Calculated properties

## AuCu5 (space group Pmmn), +0.75% uniaxial strain along [001]
r2SCAN results
unit-cell edge length a: 3.613 Å
b-axis lattice constant: 7.885 Å
c-axis lattice parameter: 5.304 Å
D_calc: 11.31 g/cm^3
⟨d_NN⟩: 2.547 Å
distance from gold to the closest atom in its first coordination shell: 2.630 Å

## W3Au (space group Pm-3n), -1.6% uniaxial strain along [111]
r2SCAN+SOC results
remark: doubtful
density of states within about 0.2 eV of the Fermi energy: 0.632 states/eV per atom
strain energy per atom: 1.036 meV atom⁻¹

## monoclinic In2AlN2As (space group Cm)
r2SCAN-L results
volume: 17.0 A^3/atom

## orthorhombic Ti-V-W compound TiV2W (space group Immm), -2% biaxial strain parallel to (100)
MACE-MPA-0 (machine-learned potential) results
strain energy per atom: 9.877 meV atom⁻¹
direction-averaged in-plane stress σ_ip (positive for tension): -5.362 GPa

## monoclinic MgCd2Te3 (magnesium cadmium telluride) (space group Cm), atomic ordering with Imm2 symmetry
PBEsol results
volume: 33.7 A^3/atom

## hexagonal Mo2GaC (molybdenum gallium carbide) (space group P-6m2)
HSE06 results
remark: doubtful: the average over energy may be far from the value at the Fermi level itself, and can even change the other way
density of states within about 0.2 eV of the Fermi energy: 0.387 states/eV per atom

## tetragonal SrLiSeF (space group P4/nmm)
LDA results
K_0: 55 GPa

## ZnWO4 (space group C2)
DD-r2SCANH results
calculated band gap: 2.90 eV

## ZrGe2S3Se3 (space group Cm)
r2SCAN+D3(BJ) results
average Ge-site bond length (6 nearest neighbors): 2.506 Å

## tetragonal AgSc2CSn (space group P4/mmm)
LAK results
density of states within about 0.2 eV of the Fermi energy: 0.350 states/eV per atom

## C6H6BrN (space group P21/m), at 6 GPa
RS-DDH results
calculated direct gap E_g,dir: 5.481 eV

## tetragonal SbOBr (space group P4/nmm), +1.5% biaxial strain parallel to (001)
HSE06+D3 results
out-of-plane strain ε_⊥ for the (001) orientation: -1.777 %